With r2SCAN meta-GGA, we obtain for NdFeO3 in R-3c (remark: 4f moments left out) a net moment of 0.00 μB/atom.